| Compound | Symmetry | System | Theory | ΔE$_{sub}$ [eV] |
|---|---|---|---|---|
| 211 MAX phase AlTi$_2$C | - | substitutional silver impurity at the aluminum site, 1 out of 8 | PBEsol | 1.23 |
| tetragonal In$_3$AsSb$_2$ | P-4m2 | substitutional magnesium impurity at the indium site (site 3 of 4), 1 out of 12 | r2SCAN | 0.02 |